Computed values

1. Na2Y2NpS6 (space group #12): r2SCAN+rVV10 total magnetic moment per atom 0.00 μB/atom
2. Ti2Nb5Mo (space group #139): r2SCAN total magnetic moment per atom 0.00 μB/atom
3. RbCuPa2S5 (space group #140): r2SCAN total magnetic moment per atom 0.22 μB/atom
4. Y5Mg4Pd (space group P4/mmm): r2SCAN total magnetic moment per atom 0.07 μB/atom
5. Ba5Ca2Nb3O15 (space group #87): r2SCAN total magnetic moment per atom 0.04 μB/atom
6. Ra2NbF8 (space group #8): r2SCAN total magnetic moment per atom 0.00 μB/atom
7. V3OF11 (space group #1): r2SCAN+U+rVV10 total magnetic moment per atom 0.00 μB/atom
8. NiIr (space group Pmmn): r2SCAN total magnetic moment per atom 0.00 μB/atom
9. Cs3CaCr2Br9 (space group #164): r2SCAN+U+rVV10 total magnetic moment per atom 0.53 μB/atom
10. NbFe2Ir (space group #123): r2SCAN total magnetic moment per atom 0.00 μB/atom
11. Sr2FePaO6 (space group #225): r2SCAN+U total magnetic moment per atom 0.00 μB/atom
12. AgBiCoF6 (space group P-31c): r2SCAN+U total magnetic moment per atom 0.00 μB/atom